Computed values

We ran PBEsol on the band of the antisymmetric deformation of CH3 bonded to two Al (2 modes per cell) at the reacting site after the step O-SiMe3* + Al2Me6 → O-Al2Me5* + SiMe4 (earlier: SiMe3(NMe2) binds at O-H and loses NMe2 as HNMe2) on α-cristobalite SiO2(101) with 4.9 single silanols per nm² (1.6 nm² cell) (remark: not checked against measurements; the product may have lower forms; rough, from few k-points) and found that its infrared intensity (per cell, summed over both in-plane directions) is 1.8 km/mol.